DFT results

KO$_{6}$SnTiZr (Cm) | MACE-MPA-0 (machine-learned potential) | Debye temperature Θ$_{D}$ from the average sound velocity: 289.2 K
IrPtSi2 (Pmn21) | DFT (LDA) | Debye temperature Θ$_{D}$ from the average sound velocity: 397.8 K
Co3NiGeSi3 (Pm) | PET-OMat-S (machine-learned potential) | Debye temperature Θ$_{D}$ from the average sound velocity: 496.7 K
Ge$_{2}$SbV (R3m) | DFT (LDA) | Debye temperature Θ$_{D}$ from the average sound velocity: 258.2 K